First-principles data

## gaseous RuMeCl, name: chloro(methyl)ruthenium
binary-encounter-Bethe (BEB) theory on G0W0 levels//ωB97X-D3(BJ) results
remark: not checked against measurements; a ground state's spin is unsure
electron-impact ionization rate coefficient (Maxwellian electrons, kT = 2 eV): 4.4e-16 m³/s
electron-impact ionization rate coefficient (Maxwellian electrons, kT = 3 eV): 3.4e-15 m³/s
electron-impact ionization rate coefficient (Maxwellian electrons, kT = 5 eV): 2.1e-14 m³/s
electron-impact ionization rate coefficient (Maxwellian electrons, kT = 10 eV): 9.9e-14 m³/s

## gaseous ZrCl4(NMe3), name: tetrachloro(trimethylamine)zirconium
binary-encounter-Bethe (BEB) theory on Hartree-Fock orbitals with an ωB97M-V threshold results
remark: not checked against measurements
electron-impact ionization rate coefficient (Maxwellian electrons, kT = 2 eV): 3.2e-16 m³/s

## gaseous AlMe2(OiPr), name: isopropoxodimethylaluminium (DMAI)
binary-encounter-Bethe (BEB) theory on G0W0 levels//ωB97X-D3(BJ) results
remark: not checked against measurements
electron-impact ionization rate coefficient (Maxwellian electrons, kT = 2 eV): 3.7e-16 m³/s
electron-impact ionization rate coefficient (Maxwellian electrons, kT = 3 eV): 3.5e-15 m³/s
electron-impact ionization rate coefficient (Maxwellian electrons, kT = 5 eV): 2.5e-14 m³/s
electron-impact ionization rate coefficient (Maxwellian electrons, kT = 10 eV): 1.4e-13 m³/s

## gaseous TaF(OH), name: fluoro(hydroxo)tantalum
binary-encounter-Bethe (BEB) theory on G0W0 levels//ωB97X-D3(BJ) results
remark: not checked against measurements; a ground state's spin is unsure
electron-impact ionization rate coefficient (Maxwellian electrons, kT = 2 eV): 8.4e-16 m³/s
electron-impact ionization rate coefficient (Maxwellian electrons, kT = 3 eV): 4.3e-15 m³/s
electron-impact ionization rate coefficient (Maxwellian electrons, kT = 5 eV): 1.9e-14 m³/s
electron-impact ionization rate coefficient (Maxwellian electrons, kT = 10 eV): 7.6e-14 m³/s

## gaseous NiO(OH), name: hydroxooxonickel
binary-encounter-Bethe (BEB) theory on G0W0 levels//ωB97X-D3(BJ) results
remark: not checked against measurements
electron-impact ionization rate coefficient (Maxwellian electrons, kT = 2 eV): 9.9e-17 m³/s
electron-impact ionization rate coefficient (Maxwellian electrons, kT = 3 eV): 9.7e-16 m³/s
electron-impact ionization rate coefficient (Maxwellian electrons, kT = 5 eV): 7.1e-15 m³/s
electron-impact ionization rate coefficient (Maxwellian electrons, kT = 10 eV): 4e-14 m³/s

## gaseous Mo(iPrCp)H, name: hydrido(isopropylcyclopentadienyl)molybdenum
binary-encounter-Bethe (BEB) theory on G0W0 levels//ωB97X-D3(BJ) results
remark: not checked against measurements; a ground state's spin is unsure
electron-impact ionization rate coefficient (Maxwellian electrons, kT = 2 eV): 2.3e-15 m³/s
electron-impact ionization rate coefficient (Maxwellian electrons, kT = 3 eV): 1.2e-14 m³/s
electron-impact ionization rate coefficient (Maxwellian electrons, kT = 5 eV): 5.5e-14 m³/s
electron-impact ionization rate coefficient (Maxwellian electrons, kT = 10 eV): 2.3e-13 m³/s

## gaseous WCp2H, name: bis(cyclopentadienyl)hydridotungsten
binary-encounter-Bethe (BEB) theory on G0W0 levels//ωB97X-D3(BJ) results
remark: not checked against measurements
electron-impact ionization rate coefficient (Maxwellian electrons, kT = 2 eV): 3.3e-15 m³/s
electron-impact ionization rate coefficient (Maxwellian electrons, kT = 3 eV): 1.6e-14 m³/s
electron-impact ionization rate coefficient (Maxwellian electrons, kT = 5 eV): 6.9e-14 m³/s
electron-impact ionization rate coefficient (Maxwellian electrons, kT = 10 eV): 2.8e-13 m³/s

## gaseous TaF5(PH3), name: pentafluoro(phosphine)tantalum
binary-encounter-Bethe (BEB) theory on G0W0 levels//ωB97X-D3(BJ) results
remark: not checked against measurements
electron-impact ionization rate coefficient (Maxwellian electrons, kT = 2 eV): 6.4e-17 m³/s
electron-impact ionization rate coefficient (Maxwellian electrons, kT = 3 eV): 9.1e-16 m³/s
electron-impact ionization rate coefficient (Maxwellian electrons, kT = 5 eV): 9.2e-15 m³/s
electron-impact ionization rate coefficient (Maxwellian electrons, kT = 10 eV): 6.6e-14 m³/s

## gaseous Ru(allyl)Br(CO)2, name: (allyl)bromodicarbonylruthenium
binary-encounter-Bethe (BEB) theory on G0W0 levels//ωB97X-D3(BJ) results
remark: not checked against measurements
electron-impact ionization rate coefficient (Maxwellian electrons, kT = 2 eV): 1e-15 m³/s
electron-impact ionization rate coefficient (Maxwellian electrons, kT = 3 eV): 6.8e-15 m³/s
electron-impact ionization rate coefficient (Maxwellian electrons, kT = 5 eV): 3.8e-14 m³/s
electron-impact ionization rate coefficient (Maxwellian electrons, kT = 10 eV): 1.8e-13 m³/s

## gaseous Ta(NEt2)3, name: tris(diethylamido)tantalum
binary-encounter-Bethe (BEB) theory on G0W0 levels//ωB97X-D3(BJ) results
remark: not checked against measurements
electron-impact ionization rate coefficient (Maxwellian electrons, kT = 2 eV): 6.9e-15 m³/s
electron-impact ionization rate coefficient (Maxwellian electrons, kT = 3 eV): 2.6e-14 m³/s
electron-impact ionization rate coefficient (Maxwellian electrons, kT = 5 eV): 1.1e-13 m³/s
electron-impact ionization rate coefficient (Maxwellian electrons, kT = 10 eV): 4.2e-13 m³/s

## gaseous As(SH)3, name: tris(sulfanyl)arsine
binary-encounter-Bethe (BEB) theory on G0W0 levels//ωB97X-D3(BJ) results
remark: not checked against measurements
electron-impact ionization rate coefficient (Maxwellian electrons, kT = 2 eV): 7.7e-16 m³/s
electron-impact ionization rate coefficient (Maxwellian electrons, kT = 3 eV): 5.6e-15 m³/s
electron-impact ionization rate coefficient (Maxwellian electrons, kT = 5 eV): 3.2e-14 m³/s
electron-impact ionization rate coefficient (Maxwellian electrons, kT = 10 eV): 1.4e-13 m³/s

## gaseous Pt(OH)(dmap), name: (1-dimethylamino-2-propoxo)(hydroxo)platinum
binary-encounter-Bethe (BEB) theory on Hartree-Fock orbitals with an ωB97M-V threshold results
remark: not checked against measurements
electron-impact ionization rate coefficient (Maxwellian electrons, kT = 2 eV): 6.4e-16 m³/s
electron-impact ionization rate coefficient (Maxwellian electrons, kT = 3 eV): 4.5e-15 m³/s
electron-impact ionization rate coefficient (Maxwellian electrons, kT = 5 eV): 2.8e-14 m³/s
electron-impact ionization rate coefficient (Maxwellian electrons, kT = 10 eV): 1.5e-13 m³/s